Task: estimate the PBE result for rhombohedral Sb in R-3m (+2% biaxial strain in the (0001) plane, other dimensions held).
Answer: average nearest-neighbor distance 2.981 Å, shortest Sb nearest-neighbour distance 2.981 Å and maximum distance from Sb to its first-shell neighbors 2.981 Å

Q: What does PBE+D2 give for AlGaN₂ in P3m1 (remark: doubtful: it includes the strain energy of another functional's geometry)?
A: The heat of formation is -1.07 eV atom⁻¹.

Task: estimate the PBEsol result for Ag2NiSn in Pmm2 (+1.5% biaxial strain in the (001) plane).
Answer: lattice parameter along the a axis 4.611 Å, cell parameter along the b axis 5.992 Å, unit cell dimension c 4.722 Å, volumetric mass density 10.01 g/cc, average nearest-neighbor distance 2.759 Å and shortest Ni nearest-neighbour distance 2.786 Å

Task: estimate the PBEsol result for TaNbN in P4/nmm (-0.8% uniaxial strain along [110]).
Answer: volume per atom 12.8 A^3/atom